First-principles data

DFT-HSE06 run on vacant O site near the junction of SiO2 with the (001) surface of Si, at a depth of 0.3 Å in the Si from interface 1 (remark: one site in one model; one charge is only metastable; this method missed its lab check) finished: ε(+1/0) − E_VBM, Si = -2.79 eV
TASK run on vacant O site near the junction of Si4O5N2 with the (001) surface of Si, d_int = 0.6 Å (in a-Si4O5N2, from interface #1) (remark: one site in one model; one charge is only metastable; the same calculation in HSE06 missed its lab check) finished: ε(+2/+1) − E_VBM, Si = -0.42 eV, ε(+2/0) − E_VBM, Si = -0.67 eV, ε(+1/0) − E_VBM, Si = -0.92 eV, ε(0/-1) − E_VBM, Si = 1.35 eV, ε(-1/-2) − E_VBM, Si = 1.97 eV